Simulation summary

formula	case	theory	remark	quadrupole coupling C_Q of ¹¹⁵In [MHz]
non-crystalline InGaZnO₄ formed by cooling at 270 kelvin per picosecond	In atom (bonded to 6 O; 3.69 Å from the defect) at interstitial H (charge -1; as H on metal; nearest metals Ga at 1.6 Å, Zn at 2.5 Å, Zn at 2.8 Å, Ga at 3.1 Å and Ga at 3.2 Å)	LAK on r2SCAN geometries	such values missed their lab check, which had only other elements; a learned potential made the glass; usually not the lowest form at this charge; the sign means little, as η is near 1	162